First-principles data

* Ge1 N8 Si5 (space group No. 6), neutral N vacancy (site 6 of 8), 28-atom simulation cell, with respect to the elemental phases: AM05 (remark: doubtful: it includes the strain energy of another functional's geometry) defect formation energy 5.6 eV
* Mo1 N4 Nb1 Zr2 (space group No. 25), neutral Zr on the Nb site, 32-atom simulation cell, with respect to the elemental phases: r²SCAN defect formation energy -1.3 eV
* PbSi5C6 (space group Pm), neutral Si-on-C antisite (site 3 of 6), 24-atom cell, from the pure elements: PBE+D3(BJ) (remark: doubtful: it includes the strain energy of another functional's geometry) defect formation energy 3.9 eV
* Hf1 O8 Si1 Zr2 (space group No. 65), neutral Hf vacancy, 48-atom simulation cell, with respect to the elemental phases: r²SCAN defect formation energy 15.7 eV